First-principles data

crystal & symmetry & system & method & ionization energy [eV] \\
\hline
double perovskite NaBa$_{2}$ReO$_{6}$ & - & (111)-oriented surface, top layer a half layer of Na, then Ba, from the bulk band edges & DFT-r2SCAN & 3.99 \\
C$_{9}$H$_{10}$AgNO$_{2}$ & P2$_{1}$, No. 4 & (012)-oriented surface, top layer H (out of CNH$_{3}$), then CH$_{2}$ (out of Ag$_{2}$C$_{3}$H$_{2}$), a half layer of C, 2 C, CH$_{3}$ (out of CH$_{4}$), CH, 2 H (out of CH$_{2}$), O, 2 H, CNH$_{2}$ (out of CNH$_{3}$) and CH, from the bulk band edges & r2SCAN+rVV10 & 5.42 \\
Ba2FeO3F & P4/nmm & (001) surface, ending in F over Ba, from the bulk band edges & r2SCAN+U & 3.81 \\
Ba$_{3}$GeO$_{5}$ & I4/mcm, No. 140 & (112)-oriented surface, top layer a half layer of Ba, then O, from the bulk band edges & DFT-r2SCAN & 2.52 \\
LaFeN2 & P3121 & (10-10) surface, ending in N over La, from the bulk band edges & DFT-r2SCAN & 3.50 \\
Sr6Y2Al4O15 & C2 & (100) surface, ending in O over O and Al, from the bulk band edges & DFT-HSE06 & 7.19 \\
KF·2H$_{2}$O & Pmc2$_{1}$, No. 26 & (100)-oriented surface, top layer 0.5 F (out of FH$_{2}$O), then H, from the bulk band edges & r2SCAN+rVV10 & 7.28 \\
CdZnGe$_{2}$As$_{4}$ & I$\bar{4}$, No. 82 & (110)-oriented surface, top layer CdGeAs$_{2}$, then As, from the bulk band edges & DFT-r2SCAN & 5.00 \\
Sb$_{3}$AsSe$_{6}$ & P2$_{1}$/m, No. 11 & (10$\bar{1}$)-oriented surface, top layer Se, then Sb, from the bulk band edges & DFT-HSE06 & 5.16 \\
RhF3 & R-3c & (10-10) surface, ending in RhF3 over RhF3, from the bulk band edges & DFT-HSE06 & 7.73 \\
Ca$_{3}$Al$_{3}$NbSi$_{2}$O$_{14}$ & P321, No. 150 & (10$\bar{1}$0)-oriented surface, top layer O, then Ca, from the bulk band edges & DFT-HSE06 & 8.59 \\
Ca$_{6}$NbO$_{8}$ & Fm$\bar{3}$m, No. 225 & (100)-oriented surface, top layer Ca$_{2}$NbO$_{4}$, then O, from the bulk band edges & DFT-r2SCAN & 2.43 \\
LaYS$_{3}$ & P2$_{1}$/m, No. 11 & (001)-oriented surface, top layer S, then Y, from the bulk band edges & DFT-r2SCAN & 5.28 \\
BaSnO$_{2}$ & P2$_{1}$/c, No. 14 & (010)-oriented surface, top layer BaSnO, then O, from the bulk band edges & DFT-HSE06 & 3.80 \\
K$_{2}$Mo$_{2}$O$_{7}$ & P$\bar{1}$, No. 2 & (010)-oriented surface, top layer 2 O, then K, from the bulk band edges & DFT-HSE06 & 8.24 \\
ZrP$_{2}$S$_{8}$ & P$\bar{4}$n2, No. 118 & (101)-oriented surface, top layer a half layer of S, then S, from the bulk band edges & r2SCAN+rVV10 & 6.12 \\